DFT results

Crystal; Space group; Case; Theory; Remark; ΔE vs. Fmmm order [meV atom⁻¹]
Nb-Ni compound Nb₂Ni; Cmmm, no. 65; Amm2 order; LDA; doubtful: it includes the strain energy of another functional's geometry; 93.23
W-Ru-Cu-Ni compound W₂Ru₂Cu₃Ni; Cm, no. 8; -; r2SCAN+rVV10; doubtful: it includes the strain energy of another functional's geometry; -2.720
Ge1 Pt6 Si2; Cmcm, no. 63; -; AM05; doubtful: it includes the strain energy of another functional's geometry; -6.554